At the HSE06 level, a nearest-neighbor C_{Si}–Zn_{Si} pair in diamond cubic Si (charge -1, spin 1/2, about Cs symmetry, nucleus: Si with 4 Si at 2.35 to 2.36 Å, 3.88 Å from the atom with the most spin, mean of 2 alike) (remark: the isotropic part lacks core polarization) shows a principal ²⁹Si hyperfine value (smallest in size) of -5.85 MHz, a principal ²⁹Si hyperfine value (middle in size) of -6.02 MHz and a principal ²⁹Si hyperfine value (largest in size) of -13.9 MHz.